{"compound": "tetragonal LiAlO2", "space_group": "I-42d", "method": "r2SCAN+rVV10", "bulk modulus B [GPa]": 106}
{"compound": "tetragonal Mn4WN5", "space_group": "I-4", "method": "DFT (r2SCAN)", "shear modulus G [GPa]": 46, "E [GPa]": 123}
{"compound": "orthorhombic CaSiO3 (130) surface", "space_group": "Imma", "method": "DFT (r2SCAN)", "surface energy per unit area [J/m²]": 1.01}
{"compound": "orthorhombic Nb2MoO6", "space_group": "Pna21", "method": "DFT (r2SCAN)", "maximum local magnetic moment [μB]": 1.01, "saturation magnetisation μ_0M_s [T]": 0.00, "FM stabilisation energy against the most favourable competing order [meV per magnetic atom]": -36}